According to DFT-HSE06, Sr2Cd2SiGe (P4mm) has a bulk modulus of 46 GPa.

At the MACE-MPA-0 (machine-learned potential) level, CsKAuSb (Ama2) shows a bulk modulus of 16 GPa.

According to MACE-MPA-0 (machine-learned potential), GaScAl2N4 (Cm) has a bulk modulus of 218 GPa.

According to DFT-PBEsol, ordered PtI0.75Br1.25 (P1) has a bulk modulus of 11 GPa.

According to PET-MAD-S 1.6 (machine-learned potential), In6P3As2Sb (P3m1) has a bulk modulus of 58 GPa.

At the DFT-PBEsol level, CoAl3 (P63/mmc) shows a bulk modulus of 136 GPa.

At the DFT-PBEsol level, Ag2CdSiSe4 (I-42m) shows a bulk modulus of 58 GPa.

At the DFT-PBEsol level, MgPdZn2 (P4/mmm) shows a bulk modulus of 105 GPa.

At the DFT-PBEsol level, Hf2N (R-3m) shows a bulk modulus of 182 GPa.

At the AM05 level, VFeCoSn (F-43m) shows a bulk modulus of 206 GPa.

According to PET-MAD-S 1.6+D3(BJ) (machine-learned potential), LaHBrI (R3m) has a bulk modulus of 22 GPa.

At the DFT-HSE06 level, Ti5Ru (P4/mmm) shows a bulk modulus of 144 GPa.